First-principles data

Sr2Pd4AgBi3 [P-4m2] was studied in r²SCAN+rVV10, where its Sr-site V_zz equals -0.38 ×10²¹ V/m², its (V_xx − V_yy)/V_zz at the Sr site equals 0.19, its Sr NQCC (absolute value) equals 2.79 MHz, its frequency of the uppermost Sr NQR line equals 0.463 MHz, its Ag-site V_zz equals 5.75 ×10²¹ V/m² and its (V_xx − V_yy)/V_zz at the Ag site equals 0.00.
Within r2SCAN, CaCeF6 [Fm-3m, No. 225] is found to have a Ca-site V_zz of 0.00 ×10²¹ V/m², a Ce-site V_zz of 0.00 ×10²¹ V/m², a F-site V_zz of 3.94 ×10²¹ V/m² and a (V_xx − V_yy)/V_zz at the F site of 0.00.
Within r²SCAN+rVV10, LiAlP2S6 [C2/c] is found to have a Li-site V_zz of -0.029 ×10²¹ V/m², a (V_xx − V_yy)/V_zz at the Li site of 0.11, a Li NQCC (absolute value) of 0.028 MHz, a frequency of the uppermost Li NQR line of 0.014 MHz, an Al-site V_zz of 0.162 ×10²¹ V/m² and a (V_xx − V_yy)/V_zz at the Al site of 0.54.
LaGaP [C2/m, No. 12] was studied in r²SCAN+rVV10, where its La-site V_zz equals 6.67 ×10²¹ V/m², its (V_xx − V_yy)/V_zz at the La site equals 0.05, its La NQCC (absolute value) equals 33.2 MHz, its frequency of the uppermost La NQR line equals 7.11 MHz, its Ga-site V_zz equals -9.04 ×10²¹ V/m² and its (V_xx − V_yy)/V_zz at the Ga site equals 0.34.
Within r2SCAN, cubic CaTiO3 [Pm-3m] is found to have a Ca-site V_zz of 0.00 ×10²¹ V/m², a Ti-site V_zz of 0.00 ×10²¹ V/m², an O-site V_zz of 0.45 ×10²¹ V/m², a (V_xx − V_yy)/V_zz at the O site of 0.00, an O NQCC (absolute value) of 0.281 MHz and a frequency of the uppermost O NQR line of 0.084 MHz.
Sc6TiIn5 [Cmmm] was studied in r2SCAN, where its Ti-site V_zz equals -0.39 ×10²¹ V/m², its (V_xx − V_yy)/V_zz at the Ti site equals 0.77, its Ti NQCC (absolute value) equals 2.35 MHz and its frequency of the uppermost Ti NQR line equals 0.471 MHz.
Within r2SCAN, ZnSnSi2O6 [C2/c, No. 15] is found to have a Si-site V_zz of -2.41 ×10²¹ V/m² and a (V_xx − V_yy)/V_zz at the Si site of 0.26.
Hf6FeSi2 [P-62m, No. 189] was studied in r2SCAN, where its Fe-site V_zz equals 4.57 ×10²¹ V/m², its (V_xx − V_yy)/V_zz at the Fe site equals 0.00, its Si-site V_zz equals 1.64 ×10²¹ V/m² and its (V_xx − V_yy)/V_zz at the Si site equals 0.00.
Within r²SCAN+rVV10, Cs2RbAlAs2 [Ibam] is found to have an As-site V_zz of -9.77 ×10²¹ V/m², a (V_xx − V_yy)/V_zz at the As site of 0.12, an As NQCC (absolute value) of 73.5 MHz and a frequency of the uppermost As NQR line of 36.8 MHz.
Within r2SCAN, Mg2Rh5SnSi2 [P4/mbm, No. 127] is found to have a Si-site V_zz of -2.94 ×10²¹ V/m² and a (V_xx − V_yy)/V_zz at the Si site of 0.33.
Within r2SCAN, NiPt3 [Cmmm, No. 65] is found to have a Ni-site V_zz of -4.10 ×10²¹ V/m², a (V_xx − V_yy)/V_zz at the Ni site of 0.75, a Ni NQCC (absolute value) of 16.1 MHz and a frequency of the uppermost Ni NQR line of 8.75 MHz.
Within r²SCAN+rVV10, Sr3Zn2Sb4 [C2/m, No. 12] is found to have a Zn-site V_zz of 1.53 ×10²¹ V/m², a (V_xx − V_yy)/V_zz at the Zn site of 0.31, a Zn NQCC (absolute value) of 4.51 MHz and a frequency of the uppermost Zn NQR line of 1.33 MHz.
Rb6H4Se [Cmcm, No. 63] was studied in r²SCAN+rVV10, where its Se-site V_zz equals -8.09 ×10²¹ V/m² and its (V_xx − V_yy)/V_zz at the Se site equals 0.06.
Within r2SCAN, ZrRuSi [Pnma] is found to have a Zr-site V_zz of -3.94 ×10²¹ V/m², a (V_xx − V_yy)/V_zz at the Zr site of 0.09, a Zr NQCC (absolute value) of 16.7 MHz, a frequency of the uppermost Zr NQR line of 5.02 MHz, a Ru-site V_zz of 5.25 ×10²¹ V/m² and a (V_xx − V_yy)/V_zz at the Ru site of 0.70.
Within r2SCAN, CuTi2O2(PO4)2 [P21/c, No. 14] is found to have a Cu-site V_zz of -16.9 ×10²¹ V/m², a (V_xx − V_yy)/V_zz at the Cu site of 0.06, a Cu NQCC (absolute value) of 89.7 MHz, a frequency of the uppermost Cu NQR line of 44.9 MHz, a Ti-site V_zz of -3.29 ×10²¹ V/m² and a (V_xx − V_yy)/V_zz at the Ti site of 0.78.
Within r2SCAN, In3Ga2F9 [R-3c, No. 167] is found to have an In-site V_zz of -4.90 ×10²¹ V/m², a (V_xx − V_yy)/V_zz at the In site of 0.99, an In NQCC (absolute value) of 91.5 MHz, a frequency of the uppermost In NQR line of 14.0 MHz, a Ga-site V_zz of 1.47 ×10²¹ V/m² and a (V_xx − V_yy)/V_zz at the Ga site of 0.00.
Within r2SCAN, Ba4Pd2O [I4/mmm, No. 139] is found to have an O-site V_zz of 4.32 ×10²¹ V/m², a (V_xx − V_yy)/V_zz at the O site of 0.00, an O NQCC (absolute value) of 2.67 MHz and a frequency of the uppermost O NQR line of 0.802 MHz.
CsYGeCl6 [P312, No. 149] was studied in r²SCAN+rVV10, where its Ge-site V_zz equals -0.145 ×10²¹ V/m², its (V_xx − V_yy)/V_zz at the Ge site equals 0.00, its Ge NQCC (absolute value) equals 0.685 MHz, its frequency of the uppermost Ge NQR line equals 0.114 MHz, its Cl-site V_zz equals -5.09 ×10²¹ V/m² and its (V_xx − V_yy)/V_zz at the Cl site equals 0.96.
Within r2SCAN, La8IrIn2 [C2/m, No. 12] is found to have an In-site V_zz of -6.15 ×10²¹ V/m², a (V_xx − V_yy)/V_zz at the In site of 0.84, an In NQCC (absolute value) of 115 MHz and a frequency of the uppermost In NQR line of 18.0 MHz.
Within r2SCAN, LaCuSi [Immm, No. 71] is found to have a La-site V_zz of 6.35 ×10²¹ V/m², a (V_xx − V_yy)/V_zz at the La site of 0.26, a La NQCC (absolute value) of 31.6 MHz, a frequency of the uppermost La NQR line of 6.72 MHz, a Cu-site V_zz of 9.23 ×10²¹ V/m² and a (V_xx − V_yy)/V_zz at the Cu site of 0.09.
Sc5Zr [Amm2] was studied in r2SCAN, where its Zr-site V_zz equals 4.84 ×10²¹ V/m², its (V_xx − V_yy)/V_zz at the Zr site equals 0.91, its Zr NQCC (absolute value) equals 20.6 MHz and its frequency of the uppermost Zr NQR line equals 5.52 MHz.
AgBePO4 [I-4, No. 82] was studied in r2SCAN, where its Ag-site V_zz equals 5.92 ×10²¹ V/m², its (V_xx − V_yy)/V_zz at the Ag site equals 0.00, its Be-site V_zz equals 0.00 ×10²¹ V/m², its P-site V_zz equals -0.24 ×10²¹ V/m², its (V_xx − V_yy)/V_zz at the P site equals 0.00 and its O-site V_zz equals 9.25 ×10²¹ V/m².
Within r²SCAN+rVV10, AgCuZnGeTe4 [I-4] is found to have an Ag-site V_zz of -0.99 ×10²¹ V/m², a (V_xx − V_yy)/V_zz at the Ag site of 0.00, a Cu-site V_zz of -1.41 ×10²¹ V/m², a (V_xx − V_yy)/V_zz at the Cu site of 0.00, a Cu NQCC (absolute value) of 7.49 MHz and a frequency of the uppermost Cu NQR line of 3.74 MHz.
Bi6ZnP2O14F2 [C2/c, No. 15] was studied in r2SCAN, where its F-site V_zz equals 16.2 ×10²¹ V/m² and its (V_xx − V_yy)/V_zz at the F site equals 0.06.